First-principles data

| compound | symmetry | system | functional | remark | result |
|---|---|---|---|---|---|
| a-InGaZnO4 (low density, 5.24 g/cc) | - | O atom (neighbours In at 2.05 Å (which has 4 O), In at 2.08 Å (5 O), In at 2.13 Å (6 O)), defect-free quenched configuration #8 | LAK ΔSCF on r2SCAN geometries | not checked against measurements; a learned potential made the glass | O 1s XPS binding energy shift vs. the mean over O atoms in the defect-free film -0.20 eV |
| amorphous 4:1:1 indium-gallium-zinc oxide | - | O atom (neighbours Ga at 1.81 Å (which has 4 O), Ga at 1.87 Å (4 O), Zn at 1.95 Å (4 O)), defect-free quenched configuration #2 | r2SCAN ΔSCF | not checked against measurements; a learned potential made the glass | O 1s XPS binding energy shift vs. the mean over O atoms in the defect-free film 0.64 eV |
| SiO2/Si(001) (model 2) | - | O atom (bonded to 2 Si at 1.62 to 1.63 Å with an angle of 149°; 5.1 Å into the amorphous SiO2 from the interface) in a stack | HSE06 ΔSCF | atoms' shifts narrowly missed their lab check; one small model of the interface | ΔE_B(O 1s) referenced to the average line position inside the a-SiO2 layer 0.05 eV |
| α-quartz SiO2 | P3221 | Zr on Si's site next to interstitial H, charge +1, atom: O with 1 H at 0.99 Å, 1 Si at 1.70 Å and 1 Zr at 2.13 Å, 1.0 Å from the defect | HSE06 ΔSCF on r2SCAN geometries | such values missed their lab check | O 1s core-level binding energy shift from the defect-free crystal 2.94 eV |
| amorphous In-Zn mixed oxide with a molar In-to-Zn ratio of 1:1 | - | O atom (neighbours Zn at 2.07 Å (which has 4 O), In at 2.13 Å (5 O), In at 2.14 Å (5 O), In at 2.14 Å (5 O); 2.26 Å from the defect) at an O vacancy (charge +2; the missing O was bonded to 4 In; nearest metals In at 2.3 Å, In at 2.3 Å, In at 2.3 Å, In at 2.5 Å and In at 3.3 Å) | r2SCAN ΔSCF | not checked against measurements; a learned potential made the glass; the structure isn't a minimum in HSE06; includes a lasting rearrangement of the glass; without the cell's charged background, about 0.2 eV higher per unit of positive charge | O 1s XPS binding energy shift vs. the mean over O atoms in the defect-free film 0.52 eV |
| a-HfO2/a-Al2O3 stack | - | O atom (bonded to 3 Al at 1.78 to 1.91 Å; 5.5 Å into the amorphous Al2O3 from the interface) in a stack | r2SCAN ΔSCF on HSE06 geometries | atoms' shifts narrowly missed their lab check; one small model of the interface; the band offset between the layers probably has the wrong sign | ΔE_B(O 1s) referenced to the average line position inside the a-HfO2 layer 0.92 eV |
| amorphous 2:1:1 indium-gallium-zinc oxide | - | O atom (neighbours Zn at 1.92 Å (which has 4 O), In at 2.06 Å (6 O), In at 2.13 Å (6 O), In at 2.23 Å (5 O); 3.37 Å from the defect) at an O vacancy holding one H (charge -1; as H on metal; the missing O was bonded to 1 In and 2 Ga; nearest metals Ga at 1.9 Å, In at 2.0 Å, Ga at 2.7 Å, Zn at 3.1 Å and Zn at 3.3 Å) | HSE06 ΔSCF on r2SCAN geometries | not checked against measurements; a learned potential made the glass; it may ionize in a larger cell; metals trap two of the electrons, and in HSE06 such forms are almost never as stable as charge +1; without the cell's charged background, about 0.2 eV higher per unit of positive charge | O 1s XPS binding energy shift vs. the mean over O atoms in the defect-free film 0.10 eV |
| SiO2/Si0.75Ge0.25(001) strained to Si | - | O atom (bonded to 2 Si at 1.62 to 1.67 Å with an angle of 129°; 5.1 Å from the defect's centre; 0.8 Å into the amorphous SiO2 from the interface) at interstitial H (charge -1; 0.7 Å into the amorphous SiO2 from the interface) in a stack | r2SCAN ΔSCF on HSE06 geometries | atoms' shifts narrowly missed their lab check; one small model of the interface; the alloy is an ordered stand-in | O 1s core-level shift with respect to the mean binding energy in the interior of a-SiO2 without the defect -1.56 eV |
| amorphous-phase Ga2O3 | - | O atom (of a hydroxyl; neighbours Ga at 1.93 Å (which has 5 O), Ga at 1.96 Å (5 O); H at 0.981 Å; 0.98 Å from the defect) at interstitial H (charge -1; as a hydroxyl; nearest metals Ga at 2.4 Å, Ga at 2.5 Å, Ga at 2.5 Å, Ga at 2.6 Å and Ga at 2.7 Å) | HSE06 ΔSCF on r2SCAN geometries | a learned potential made the glass; metals trap two of the electrons, and in HSE06 such forms are almost never as stable as charge +1; includes a lasting rearrangement of the glass; without the cell's charged background, about 0.2 eV higher per unit of positive charge | O 1s XPS binding energy shift vs. the mean over O atoms in the defect-free film 0.18 eV |